Calculated properties

HSE06 predicts that Fe4SiGe3 (Im-3m) (remark: doubtful: it includes the strain energy of another functional's geometry) has an energy relative to the composition-weighted average of FeSi and FeGe in their Pm-3m forms of 34.11 meV/atom. HSE06 predicts that a neutral arsenic vacancy in barium niobium arsenide BaNbAs (P4/nmm) (supercell of 48 atoms) has a density of states N(E) averaged over approximately E<sub>F</sub> ± 0.4 eV of 0.403 states/eV per atom. MACE-MPA-0 (machine-learned potential) predicts that a neutral interstitial oxygen atom in intermetallic SrAg<sub>5</sub> (F-43m) (24-site supercell, μ_Ag at the Ag-rich limit) has an E<sub>form</sub> of -1.6 eV. r2SCAN+rVV10 gives CoCu<sub>4</sub>Si<sub>2</sub>S<sub>7</sub> (C2) (remark: not the ground state) a largest local magnetic moment (spin contribution) of 2.307 μ_B. HSE06 predicts that the (10-10) face of hafnium zinc carbide Hf<sub>2</sub>ZnC (P6<sub>3</sub>/mmc) (5.6 Å slab) has a vacuum work function of 3.7 eV. TM gives the tungsten iron boride W<sub>2</sub>FeB<sub>2</sub> (P4/mbm) a net magnetic moment μ of 0.4 μB/atom. r2SCAN gives Ti3Mo3Al2 (R32) a lattice parameter a of 7.102 Å and a unit-cell parameter c of 8.624 Å. PBEsol predicts that the (100) face of intermetallic W<sub>2</sub>IrRh (I4/mmm) (5.8 Å slab) has a density of states N(E) averaged over approximately E<sub>F</sub> ± 0.2 eV of 0.981 states/eV per atom. WC gives Fe<sub>6</sub>BSiGe (P-6) a V/N of 11 Å3/atom. HSE06 gives the indium gallium antimonide In<sub>5</sub>GaSb<sub>6</sub> (C2) an electron band mass of 0.02 m0. SevenNet-l3i5 (machine-learned potential) gives a tellurium substitutional on sulfur (site 2 of 8) in molybdenum vanadium tin sulfide MoVSn<sub>2</sub>S<sub>8</sub> (P3m1) (substituted fraction x = 1/32) (remark: doubtful: it includes the strain energy of another functional's geometry) a substitution energy of 1.0 eV. PBEsol predicts that the zirconium niobium aluminum carbide ZrNbAlC (P-6m2) has a lowest optical-branch frequency at the BZ center (negative for an imaginary mode) of 76.58 cm^-1. r2SCAN+rVV10 gives Fe substituting for Ni in NbNiB (P-62m) (1 in 9) a density of states N(E) averaged over approximately E<sub>F</sub> ± 0.4 eV of 0.523 states/eV per atom, a spin polarization around the Fermi energy of 0.92 %, a net spin magnetisation per cell of 1.841 μ_B and a largest local magnetic moment (spin contribution) of 1.833 μ_B. r2SCAN+SOC predicts that the (11-20) face of intermetallic CaAu<sub>2</sub>AgAl<sub>2</sub> (P-3m1) (11.1 Å slab) has a density of states N(E) averaged over approximately E<sub>F</sub> ± 0.2 eV of 0.391 states/eV per atom. PBEsol gives the (10-10) surface of UPtSn (P-62m) (19.0 Å film) a vacuum work function of 3.4 eV. r2SCAN gives an indium substitutional on aluminum (next to 6 Al and 6 V) in intermetallic V<sub>2</sub>Al<sub>3</sub> (P4/m) (substituted fraction x = 1/18) a substitution energy of 1.1 eV. HSE06 predicts that neutral rhodium on the gallium site (5-fold site) in intermetallic La<sub>2</sub>Rh<sub>4</sub>Ga<sub>3</sub>Al (P-4m2) (supercell of 30 atoms) has a density of states N(E) averaged over approximately E<sub>F</sub> ± 0.4 eV of 0.429 states/eV per atom. PBEsol gives Pt substituting for Co in Ru2IrCo (P-6m2) (25% Pt) a lattice parameter a of 2.684 Å, a unit-cell parameter c of 16.82 Å, an avg. dopant–NN distance (12 neighbors) of 2.711 Å and a ΔV<sub>atom</sub>/V<sub>atom</sub> of 2.142 %. r2SCAN gives a neutral Ag-on-Ti antisite in Ag3InTiSe4 (P-43m) (36-atom cell) an avg. 1NN radial relaxation around the defect (+ outward, − inward) of 0.269 Å and a maximum host-atom displacement of 0.269 Å. SevenNet-0 (machine-learned potential) gives Mn5FeGeGa (Amm2) (remark: doubtful) an energy relative to the composition-weighted average of Mn<sub>6</sub>GeGa and Fe<sub>6</sub>GeGa in their Amm2 forms of 7.080 meV/atom. SevenNet-0 (machine-learned potential) predicts that the (110) face of intermetallic MgYHgTl (F-43m) (7.6 Å slab) has a specific surface energy of 0.5 J/m2. HSE06 predicts that a neutral Mg-on-Zn antisite (site 3 of 3) in MgZnSe2 (Cm) (24-atom cell) has a calculated largest E<sub>g</sub> near the Fermi energy of 3.047 eV and a calculated E<sub>gap</sub> (HOMO-LUMO) of 3.047 eV. HISS gives TaMoRuPt (Pmmm) a calculated band gap of 0.0 eV. PBEsol+SOC gives the (110) face of intermetallic IrNiCu<sub>2</sub> (P4mm) (3.7 Å slab) (remark: doubtful: it includes the strain energy of another functional's geometry) a specific surface energy of 2.4 J/m2. PBEsol predicts that neutral magnesium on the chromium site in magnesium chromium gallium sulfide Mg<sub>2</sub>Cr<sub>3</sub>GaS<sub>8</sub> (R-3m) (relative to the pure elements, supercell of 28 atoms) (remark: not the ground state) has an E<sub>form</sub> of -0.3 eV. HSE12s gives a platinum substitutional on palladium (site 3 of 4) in intermetallic Ca<sub>2</sub>ZrPd<sub>9</sub> (P4/mmm) (substituted fraction x = 1/18) a density of states N(E) averaged over approximately E<sub>F</sub> ± 0.4 eV of 0.313 states/eV per atom. vdW-DF2 predicts that cubic TiSrO<sub>3</sub> has a calculated largest E<sub>g</sub> near the Fermi energy of 1.915 eV and a calculated E<sub>gap</sub> (HOMO-LUMO) of 1.915 eV. Experiment gives it a band gap of 3.3 eV (perovskite). r2SCAN predicts that the (11-20) face of strontium rhodium fluoride SrRhF<sub>6</sub> (R-3m) (7.2 Å slab) has an electron affinity of 7.2 eV. r2SCAN predicts that a neutral carbon vacancy in VTi<sub>2</sub>CN<sub>2</sub> (I4/mmm) (supercell of 30 atoms) has a density of states N(E) averaged over approximately E<sub>F</sub> ± 0.4 eV of 0.430 states/eV per atom. HISS gives an isolated sheet of niobium tin sulfide NbSn<sub>2</sub>S<sub>6</sub> (C2/m) (2-layer slab) a density of states N(E) averaged over approximately E<sub>F</sub> ± 0.2 eV of 0.168 states/eV per atom. HSE06 predicts that the manganese iridium nitride Mn<sub>2</sub>IrN (P-6m2) (remark: doubtful: it includes the strain energy of another functional's geometry) has a formation energy per atom of 0.8 eV/atom. HSE06 gives the (110) face of intermetallic Ca<sub>3</sub>MgIn<sub>4</sub> (P4/mmm) (7.9 Å slab) (remark: doubtful: the cell's symmetry or starting geometry may have kept it from a lower structure) a density of states N(E) averaged over approximately E<sub>F</sub> ± 0.2 eV of 0.496 states/eV per atom.